Simulation summary

[PET-OMat-S (machine-learned potential)] Sc4Ir3Ag [R-3m]: bulk modulus = 135 GPa
[TASK] PdAuSb2, (10-10) film, about 15 Å thick: work function = 4.5 eV
[rev-vdW-DF2] Rh3Ru [P6_3/mmc]: computed band gap = 0.0 eV
[HSE06] A15 GeV3 [Pm-3n], Li_Ge center, 1 in 8 (remark: doubtful: it includes the strain energy of another functional's geometry): substitution energy = 4.2 eV
[r2SCAN] Ag3C6K2N6Na [P-31m], V_Ag^{0} center, 36-atom cell, from the pure elements: formation energy = 2.3 eV
[PBEsol] Fe2MnNi2 [R-3m], (0001) slab, 12.0 Å film: density of states within about 0.2 eV of the Fermi level = 1.516 states/eV per atom, spin polarisation near the Fermi level = -6.13 %, largest spin moment on one atom = 2.586 μB
[LDA] AlFeMnMo [P4mm], Cu_Mn center, 1 in 8 (remark: doubtful: it includes the strain energy of another functional's geometry): substitution energy = 0.6 eV
[r2SCAN] Ag2GeHgSe2Te2 [Fmm2], (110) slab, 6.1 Å film (remark: doubtful: the cells may differ in a second way, such as a distortion that only some of them made, so their differences needn't come from the stated change): distance between the film's outermost nuclei = 6.217 Å